DFT results

cubic barium stannate; r2SCAN's harmonic phonons; zero-point shift of the gap at a fixed lattice, with r2SCAN's phonons: -255 meV; shift of the gap at 300 K at a fixed lattice, with r2SCAN's phonons: -270 meV
BaSb$_{2}$Te in P4/mmm; PBEsol; formation energy: -0.59 eV per atom
BaCaSb in I4/mmm; r2SCAN+rVV10; magnetic moment: 0.00 μB per atom
LiSH (lithium hydrosulfide) in R3m; r2SCAN+rVV10, averaged at 300 K; mean hole mass: 1.37 mₑ
potassium platinum hydride KPtH$_{2}$ in P4/mmm; r²SCAN; volume: 14.2 Å³ per atom
LiBeBN$_{2}$ in Pmma; r2SCAN+rVV10; density: 2.16 g/cm³; cohesive energy: 5.43 eV/atom
CsCON in R-3c; r²SCAN; magnetic moment: 0.00 μB per atom
InSbS2 in Pc; r²SCAN; volume: 27.9 Å³ per atom
titanium tin carbide MAX phase; PBEsol; mean linear thermal expansion at 300 K in the full quasi-harmonic approximation by PBEsol: 8.1 10⁻⁶/K; share of the other modes' expansion at 300 K that stiffening modes cancel, by PBEsol: 0.0 %; mismatch with 8 × 10⁻⁶/K of the mean linear thermal expansion from 300 to 1000 K by PBEsol: 1.0 10⁻⁶/K; vs experiment: linear thermal expansion coefficient = 10 10⁻⁶/K (211 MAX phase, polycrystal, dilatometry)
YHSe in P$\bar{6}$m2, carriers: holes; PBEsol, with HSE06's band energies; hole mobility from full matrix elements, along the best axis: 480 cm²/(V s); hole mobility in the basal plane, where the crystal is tetragonal, trigonal or hexagonal: 480 cm²/(V s); hole mobility along c, where the crystal is tetragonal, trigonal or hexagonal: 140 cm²/(V s); weighted hole mobility, the mobility times the density-of-states mass to the power 3/2: 60 cm²/(V s); momentum relaxation time of holes: 51 fs; size of the Seebeck coefficient with 10¹⁸ holes per cm³, by that model: 310 μV/K
beryllium aluminum boride Be$_{2}$AlB$_{4}$ in Immm; r²SCAN; logarithmic mean energy of the phonons that couple: 39.7 meV; London penetration depth without defects in r2SCAN: 31 nm; coherence length without defects in r2SCAN: 252 nm; spread of the superconducting gap over the Fermi surface in r2SCAN: 44 %; product of λ and the phonons' mean square energy in r2SCAN: 1568 meV²
AgSbS$_{2}$ (silver antimony sulfide) in Cmc2$_{1}$; DD-r2SCANH with spin-orbit coupling; excess of the least direct gap over the band gap by DD-r2SCANH: 0.36 eV
BaSbS2F in Pmn21; HSE06; theoretical band gap: 1.14 eV
Y-Zn compound YZn$_{2}$ in Imma; r2SCAN+rVV10; volume: 19.4 Å³ per atom
SmSI in R-3m; r2SCAN+rVV10; density: 5.25 g/cm³; energy above competing phases: -6 meV/atom; vs experiment: density = 5.28 g/cm³ (rhombohedral, X-ray density)
Ta$_{9}$O$_{21}$(PO$_{4}$) in P4/n; r²SCAN; electronic permittivity: 4.47; lowest optical vibration: 23 cm⁻¹; highest vibration at Γ, with the longitudinal shift: 1118 cm⁻¹; largest principal Born charge of Ta: 9.80 e; largest principal refractive index: 2.12